DFT-LDA run on Ca2PF(010) in Pmmn, 4.2 Å slab finished: surface energy = 0.82 J/m²
GGA-PBEsol run on CsPbIrH6 (cesium lead iridium hydride) in P3m1, neutral Cs vacancy (V_{Cs}), 72-atom host supercell finished: net spin moment of the cell = 0.999 μB, largest spin moment on one atom = 0.099 μB
SCAN run on tungstenite (WS2) in P6_3/mmc, Au atom occupying a W lattice site (Au_{W}), substituted fraction x = 1/8 (remark: doubtful) finished: net spin moment of the cell = 1.028 μB
HSE run on Hg3Zn5S6Se2 in P3m1, Al substituting for Hg (site 3 of 3), 1 in 9 finished: calculated widest gap near the Fermi level = 0.302 eV, calculated gap between filled and empty levels = 0.000 eV
HSE run on Na2MgSnSe4 in I-4, (100) surface, 13.8 Å film finished: ionization potential = 6.41 eV
GGA-PBEsol run on PtSeTe(010) in P2_1/m, 5.9 Å slab finished: work function = 5.15 eV
DFT-LDA run on AgPS4 in P-1, Ge atom occupying a P lattice site (Ge_{P}), substituted fraction x = 1/6 (remark: doubtful: the moment doesn't fit the electron count, so bands are partly filled on this k-mesh) finished: calculated widest gap near the Fermi level = 0.214 eV, calculated gap between filled and empty levels = 0.000 eV
GGA-PBEsol run on BaMgAg2In intermetallic in I-4m2, (100) slab, 9.0 Å slab finished: density of states within about 0.2 eV of the Fermi level = 0.525 states/eV per atom
r²SCAN run on Co5Pt6Cu intermetallic, (010) thin film, t_film ≈ 11 Å, surface ∥ parent {110}_tet, Ir replacing the outermost Co (remark: doubtful) finished: density of states within about 0.2 eV of the Fermi level = 0.929 states/eV per atom, spin polarisation near the Fermi level = -10.59 %, largest spin moment on one atom = 2.231 μB
EV93 run on Sc2S3 (scandium sulfide) in Fddd, Pd atom occupying a Sc lattice site (Pd_{Sc}) (site 1 of 2), substituted fraction x = 1/16 finished: net spin moment of the cell = 0.997 μB, largest spin moment on one atom = 0.396 μB
HSE run on LaRuPdSi2 in I-4m2, (100) surface, 12.3 Å film (remark: doubtful: it includes the strain energy of another functional's geometry) finished: surface energy = 1.69 J/m²
r2SCAN+D3(BJ) run on Hf5Se7Te3 in P3m1 finished: density of states within about 0.4 eV of the Fermi level = 0.201 states/eV per atom
PET-MAD-S 1.6 (machine-learned potential) run on CuGe3As4 in Pmn21, Ga substituting for As (site 1 of 3), 1 in 16 finished: substitution energy = -0.32 eV
r²SCAN run on Cr2Ti3NbN6 in P3m1, neutral Ti vacancy (site 3 of 3), 48-atom cell finished: mean outward shift of the defect site's first shell of neighbours = 0.079 Å, largest shift of a host atom = 0.107 Å
optPBE-vdW run on GdCu in Pm-3m, (110) surface, 9.7 Å film finished: density of states within about 0.2 eV of the Fermi level = 1.252 states/eV per atom, spin polarisation near the Fermi level = -26.98 %, largest spin moment on one atom = 6.794 μB
r²SCAN run on Pt4Ni4Ga, (100) film, about 8 Å thick (on the ordered crystal's own axes) finished: calculated band gap = 0.00 eV
HSE run on ordered Cs0.4Na0.2Li0.4Br in C2/m finished: mean distance from Li to its 4 nearest neighbours = 2.549 Å, mean distance from Na to its 4 nearest neighbours = 3.015 Å
HSE run on ordered CsYS1.5Te0.5 in P3m1, neutral interstitial Cs (Cs_{i}), 32-atom host supercell finished: calculated widest gap near the Fermi level = 1.787 eV, calculated gap between filled and empty levels = 0.000 eV
PET-OMat-S (machine-learned potential) run on Nb2W2Mo intermetallic in Fmm2 finished: volume = 16.9 Å³ per atom
r²SCAN run on ordered YSc0.5In0.5N2 in Cmmm finished: calculated widest gap near the Fermi level = 1.279 eV, calculated gap between filled and empty levels = 1.279 eV
HSE run on Rb3HCl2, (11-20) thin film, thickness ≈ 9 Å, indexed as {110} in the underlying cubic cell finished: calculated band gap = 3.59 eV
GGA-PBEsol run on Li2Ba2ThS5 (lithium barium thorium sulfide) in C2/m, (100) slab, 12.0 Å slab finished: calculated smallest direct gap = 1.922 eV
HSE06@PBE run on Ga6PAs5 in Cm finished: calculated band gap = 1.45 eV
RS-DDH run on ordered Ga0.25Al0.75As in P3m1, neutral Al-on-As antisite (Al_{As}) (site 4 of 4), 32-atom host supercell finished: calculated gap between filled and empty levels = 0.000 eV
SevenNet-0 (machine-learned potential) run on Ti4GeC2P in P-6m2, neutral interstitial C (C_{i}), 32-atom simulation cell, with respect to the elemental phases finished: formation energy = 2.10 eV
GGA-PBEsol run on Ba2Pt3AgSn4 intermetallic in P-4m2 finished: density of states within about 0.4 eV of the Fermi level = 0.506 states/eV per atom
GGA-PBEsol run on Sc2TiMnSi2 (scandium titanium manganese silicide) in P-4m2, Cu atom occupying a Mn lattice site (Cu_{Mn}), substituted fraction x = 1/4 finished: substitution energy = 0.20 eV
r²SCAN run on Sr4Mg2BiP3 (strontium magnesium bismuth phosphide) in Cm finished: bulk modulus = 43 GPa
r²SCAN run on Sr2PdIn2Sn4 intermetallic in I4/mmm, (101) slab, 17.0 Å slab finished: surface energy = 0.50 J/m²
PET-OMat-S (machine-learned potential) run on Pt7Ni5 intermetallic in P2/m, neutral Pt vacancy (V_{Pt}) (next to 2 Ni and 10 Pt), platinum-rich, 24 atoms/cell finished: formation energy = 1.03 eV
HSE run on TiMnIrSn intermetallic in F-43m, (110) slab, 4.4 Å slab (remark: doubtful) finished: net magnetic moment = 0.79 μB per atom
TASK run on HfGeO4 in I4_1/amd finished: mean electron effective mass = 0.54 electron masses